Simulation summary

trigonal CdMg₂S₄Zn (P3m1) by DD-r²SCANH → calculated maximum bandgap in the neighbourhood of the Fermi energy 3.686 eV, calculated gap between the highest occupied and lowest unoccupied levels 3.686 eV
monoclinic GeO₈Sc₄ (C2/m) by r²SCAN+D3(BJ) (remark: doubtful: it includes the strain energy of another functional's geometry) → ΔH_f -3.33 eV/atom
stannite-type CZGeS, Ni-on-Cu substitution, 1 of 10 replaced by r2SCAN (remark: doubtful: the run may have ended in a false, metastable or unconverged electronic or spin state) → average distance from the dopant site to its 4 nearest neighbors 2.230 Å
rhombohedral InN₇Sc₅Y (R3m), Ti-on-Sc substitution (site 2 of 5), 1 of 15 replaced by PBEsol (remark: doubtful) → energy of substitution 0.35 eV
zircon-type scandium orthoarsenate (I4₁/amd), (110) face, d_slab = 9.5 Å by PBEsol → valence band maximum below the vacuum level 7.88 eV
monoclinic STe₃Ti₂ (Pm), sheet, 1-layer slab by rVV10 → ΔH_f -0.74 eV/atom
tetragonal copper cadmium germanium sulfide (Cu₂CdGeS₄) (I4̄2m), neutral Cu-on-Cd antisite defect, 32-atom supercell, elemental reference states by PBEsol → defect formation enthalpy ΔH_f 0.77 eV
Ba2BiSbO6 (C2/m) by LDA (remark: doubtful: it includes the strain energy of another functional's geometry) → ΔH_f -2.34 eV/atom
trigonal Hf₃PdSb₂Zr₃ (P31m), neutral Pd-on-Zr antisite defect, 27-atom supercell, elemental reference states by PET-OMAD-S (machine-learned potential) → defect formation enthalpy ΔH_f 0.96 eV
tetragonal tungsten digermanide (WGe₂) (I4/mmm), (101) face, d_slab = 12.3 Å by HSEsol (remark: doubtful: it includes the strain energy of another functional's geometry) → E_surf 1.93 J m-2
hexagonal AlGaZr₆ (P6̄m2), neutral Zr-site vacancy (site 2 of 2), supercell size: 24 atoms by mBEEF → near-Fermi-level density of states (DOS, window half-width ≈ 0.4 eV) 0.922 states/eV per atom
tetragonal BaFMnP (P4/nmm), (100) face, d_slab = 3.9 Å by PBEsol → near-Fermi-level density of states (DOS, window half-width ≈ 0.2 eV) 0.474 states/eV per atom, spin polarization near E_F -71.70 %, maximum spin magnetic moment on a single atom 2.509 Bohr magnetons
tetragonal FO₄Rb₃ (I4/mmm), (100) face, d_slab = 6.1 Å by HSE06 → calculated energy band gap 0.00 eV
rhombohedral ClF₂K (R3̄m) by r²SCAN+D3(BJ)-ATM (remark: doubtful) → hole effective mass (harmonic mean over directions) 3.271 m_e
tetragonal magnesium scandium selenide (MgSc₂Se₄) (P4̄2m) by SevenNet-0 (machine-learned potential) → cell volume per atom 29.8 Å³/atom
rhombohedral I₂Mg₂Se (R3̄m) by r²SCAN+rVV10 → electron effective mass 0.45 m_e
InMnI3, (110) film, about 8 Å thick (on the ordered crystal's own axes), with Cl for the outermost I by LDA → maximum spin magnetic moment on a single atom 4.193 Bohr magnetons
rhombohedral InSTi₂ (R3̄m) by PBEsol → elastic stiffness constant C33 177.6 GPa, elastic stiffness constant C44 61.31 GPa, ν_H 0.281
orthorhombic CTa₂Zr (Cmmm), (100) face, d_slab = 7.2 Å by PBEsol → near-Fermi-level density of states (DOS, window half-width ≈ 0.2 eV) 0.979 states/eV per atom
tetragonal PdPt₆Sn (P4/mmm), neutral Pt-site vacancy (next to 4 Pd and 8 Pt), 32-atom supercell, elemental reference states by r2SCAN → defect formation enthalpy ΔH_f 1.50 eV
monoclinic hafnium(IV) oxide (HfO₂) (C2/m), (100) face, d_slab = 10.3 Å by r2SCAN → calculated energy band gap 4.73 eV; vs experiment: bulk HfO2 (phase not stated): band gap 5.5 eV
monoclinic HfSeTe₂ (Pm) by rVV10 → average bond length from Te to its 4 closest atoms 2.982 Å, average bond length from Se to its 4 closest atoms 2.929 Å
antifluorite dimagnesium germanide by HISS → calculated direct gap E_g,dir 2.125 eV; vs experiment: smallest direct gap 1.6 eV (fluorite, Γ15 to Γ1 transition, from optical spectra)
VW3CN3 (P3m1) by PET-MAD-S 1.6 (machine-learned potential) → bulk modulus B_0 314 GPa
rhombohedral Bi₃Ir₄SbSe₄ (R3) by PBEsol → optical absorption threshold at 10 per micron 1.289 eV, optical reflectance for 589 nm light 51.77 %, refractive index at 589 nm 4.642, k at 589 nm 2.582, refractive index at 193 nm 1.485, k at 193 nm 2.406
Hf2NiGeSi (C2/m), (010) surface, 5.8 Å film by PBEsol → near-Fermi-level density of states (DOS, window half-width ≈ 0.2 eV) 0.877 states/eV per atom
triclinic S₇Ta₂TeW₂ (P1), neutral S-site vacancy (site 2 of 7), supercell size: 24 atoms by r2SCAN → near-Fermi-level density of states (DOS, window half-width ≈ 0.4 eV) 0.415 states/eV per atom
tetragonal Pd₉Ti₂V (P4/mmm), neutral Pd-on-vanadium antisite defect, supercell size: 48 atoms by r2SCAN → average outward relaxation of the first-neighbor shell around the defect 0.036 Å, maximum atomic displacement in the host lattice 0.047 Å
trigonal AuBiNiSn (P3m1), (112̄0) face, d_slab = 8.4 Å by PBEsol → near-Fermi-level density of states (DOS, window half-width ≈ 0.2 eV) 0.644 states/eV per atom
hexagonal niobium(IV) selenide (NbSe₂) (P6₃/mmc), Li-on-Nb substitution (site 1 of 2), 1 of 12 replaced by r²SCAN+D3(BJ) → a 3.496 Å, lattice constant c 24.62 Å, average distance from the dopant site to its 6 nearest neighbors 2.591 Å, relative variation of the volume per atom 0.005 %
monoclinic IrMn₃RhSe₈ (Cm) by HISS (remark: not the ground state) → calculated energy band gap 0.00 eV
Cs3AgF4 (Immm) by r²SCAN+D3(BJ)-ATM → calculated maximum bandgap in the neighbourhood of the Fermi energy 2.752 eV, calculated gap between the highest occupied and lowest unoccupied levels 2.752 eV